{"formula": "amorphous Si3N4 with 4.3 NH2 and 4.3 NH per nm²", "case": "reaction [C6H5S]* + HfCl4 → Cl* + [C6H5S]HfCl3 at a full inhibitor layer of benzenethiol (bound by PhSH + NH2* → C6H5S* + NH3; 3.4 per nm²), less one molecule per cell,, 1.16 nm² cell", "xc": "r2SCAN+rVV10", "remark": "an unconfirmed saddle; one patch of a glass that a learned potential made; the slab has a lower form", "length of the reacting Hf–S bond in the transition-state structure [angstrom]": 2.57, "length of the reacting Cl–Si bond in the transition-state structure [angstrom]": 2.76, "length of the reacting Hf–Cl bond in the transition-state structure [angstrom]": 2.61, "length of the reacting S–Si bond in the transition-state structure [angstrom]": 2.88}